trigonal Pt5SSe5Te4 [P3m1], Bi_Se (site 2 of 5), 1 out of 15
functional: r2SCAN+D3(BJ)
near-Fermi-level density of states (DOS, window half-width ≈ 0.4 eV): 0.286 states/eV per atom

monoclinic La-Ag-Zn compound LaAg8Zn4 [C2/m], Ag_Zn×, 26 atoms per supercell
functional: HSE06
near-Fermi-level density of states (DOS, window half-width ≈ 0.4 eV): 0.343 states/eV per atom

tetragonal strontium calcium indium nitride Sr2CaInN [P4/mmm], Ba_Sr, 1 out of 12
functional: r2SCAN+SOC
near-Fermi-level density of states (DOS, window half-width ≈ 0.4 eV): 0.792 states/eV per atom

Ba5Al5Si [P-6m2]
functional: HSE06
near-Fermi-level density of states (DOS, window half-width ≈ 0.4 eV): 0.359 states/eV per atom

monoclinic Mn-Co-Pt-Ni compound Mn2Co3Pt4Ni3 [P2/m], Ir_Pt (site 3 of 3), 1 out of 16
functional: r²SCAN
near-Fermi-level density of states (DOS, window half-width ≈ 0.4 eV): 0.864 states/eV per atom
spin polarization near EF: -46.53 %
cell spin magnetic moment: 67.29 Bohr magnetons
largest atomic spin magnetic moment: 3.696 Bohr magnetons

triclinic MoZr3C2N2 [P1]
functional: SCAN+rVV10
near-Fermi-level density of states (DOS, window half-width ≈ 0.4 eV): 0.361 states/eV per atom

monoclinic Hf8CN7 [P2/m], V_Hf× (site 4 of 4), 32 atoms per supercell
functional: r2SCAN-L
near-Fermi-level density of states (DOS, window half-width ≈ 0.4 eV): 0.245 states/eV per atom

monoclinic Ga4YLaCa2Si4 [C2/m]
functional: r²SCAN
near-Fermi-level density of states (DOS, window half-width ≈ 0.4 eV): 0.336 states/eV per atom

orthorhombic MoNb3ZrHfN6 [Amm2]
functional: r2SCAN+SOC
near-Fermi-level density of states (DOS, window half-width ≈ 0.4 eV): 0.331 states/eV per atom

tetragonal Zr-V-Ag compound ZrVAg [P4/nmm], Nb_V, 1 out of 8
functional: PBEsol
near-Fermi-level density of states (DOS, window half-width ≈ 0.4 eV): 0.900 states/eV per atom

orthorhombic CrZrVHfN4 [Pmm2]
functional: r2SCAN+rVV10
near-Fermi-level density of states (DOS, window half-width ≈ 0.4 eV): 0.281 states/eV per atom
spin polarization near EF: 12.45 %
largest atomic spin magnetic moment: 2.528 Bohr magnetons

orthorhombic calcium lanthanum selenide CaLa3Se4 [Cmmm], V_Se× (next to 1 Ca and 5 La), 32 atoms per supercell
functional: PBEsol
near-Fermi-level density of states (DOS, window half-width ≈ 0.4 eV): 0.551 states/eV per atom

trigonal PbSi5Ge6 [P3m1], Bi_Ge (site 2 of 6), 1 out of 18
functional: HSE06
near-Fermi-level density of states (DOS, window half-width ≈ 0.4 eV): 0.217 states/eV per atom

C54-titanium disilicide, Cd_Si, 3.12% Cd substitution
functional: PBEsol
near-Fermi-level density of states (DOS, window half-width ≈ 0.4 eV): 0.405 states/eV per atom

cubic ordered Hf0.5Ti0.5Cr2 [F-43m], Cr_Hf×, 24 atoms per supercell
functional: HSE06
near-Fermi-level density of states (DOS, window half-width ≈ 0.4 eV): 0.419 states/eV per atom

tetragonal Nb-Mo-Rh compound Nb14MoRh [P4/mmm]
functional: r²SCAN
near-Fermi-level density of states (DOS, window half-width ≈ 0.4 eV): 1.019 states/eV per atom

tetragonal ordered Nb2W2.5Mo0.5 [P4/mmm]
functional: HSE12
near-Fermi-level density of states (DOS, window half-width ≈ 0.4 eV): 0.456 states/eV per atom

tetragonal Sr-Ga compound SrGa6 [P4/mmm]
functional: r²SCAN
near-Fermi-level density of states (DOS, window half-width ≈ 0.4 eV): 0.278 states/eV per atom

monoclinic Sr-Zn-Ga compound Sr2ZnGa2 [C2/m], V_Zn×, 30 atoms per supercell
functional: HSE06
near-Fermi-level density of states (DOS, window half-width ≈ 0.4 eV): 0.494 states/eV per atom

hexagonal Ni3N (nickel nitride) [P6322]
functional: HISS
near-Fermi-level density of states (DOS, window half-width ≈ 0.4 eV): 0.349 states/eV per atom

orthorhombic Pd-Cu-Zn compound PdCu5Zn6 [Cmmm], V_Cu× (site 2 of 3), 36 atoms per supercell
functional: r²SCAN
near-Fermi-level density of states (DOS, window half-width ≈ 0.4 eV): 0.282 states/eV per atom

tetragonal strontium zinc aluminum silicide SrZn2AlSi [I4mm], V_Si×, 25 atoms per supercell
functional: r2SCAN+SOC
near-Fermi-level density of states (DOS, window half-width ≈ 0.4 eV): 0.293 states/eV per atom

tetragonal hafnium titanium indium carbide Hf2TiInC [P4/mmm]
functional: r²SCAN
near-Fermi-level density of states (DOS, window half-width ≈ 0.4 eV): 0.625 states/eV per atom

hexagonal barium aluminum phosphide Ba5Al5P [P-6m2]
functional: r²SCAN
near-Fermi-level density of states (DOS, window half-width ≈ 0.4 eV): 0.372 states/eV per atom